First-principles data

Compound; Symmetry; Case; Theory; Result
ordered Ge0.8Sn0.2S0.2Te0.8; No. 166; -; PBEsol; cell volume per atom 25.2 Å³ per atom
In4P2BiSb; Pmm2; -1% uniaxial strain along [100]; r2SCAN; "strain energy per atom 0.707 meV atom⁻¹; longitudinal stress in uniaxial tension (+) or compression (−) -0.716 GPa"